Computed values

Bi2SiO5 in Cmc21, Sb substituting for Si, 1 in 4
functional: DFT-HSE06
computed largest gap near E_F: 1.702 eV
computed E_LUMO − E_HOMO: 1.275 eV
net spin magnetisation per cell: 1 μ_B
largest on-site spin moment: 0.193 μ_B

TiRu4Si2Ge in Pmmm
functional: DFT-r2SCAN
elastic-constant Debye temperature T_D: 476.1 K